We ran PBE on hexagonal MgZn$_{2}$O$_{3}$ [No. 186] and found that its m$_{h}$* (harmonic average over directions) is 0.670 mₑ.

When trigonal ScGe$_{2}$SbSe$_{5}$ [No. 156] is calculated with LDA, the m$_{h}$* (harmonic average over directions) is 0.619 mₑ.

We ran mBJ on MgZnGe2O6 [R3] and found that its m$_{h}$* (harmonic average over directions) is 2.268 mₑ.

When monoclinic CuSbCl$_{4}$ [No. 12] is calculated with r²SCAN+D3(BJ)-ATM (remark: doubtful), the m$_{h}$* (harmonic average over directions) is 2.614 mₑ.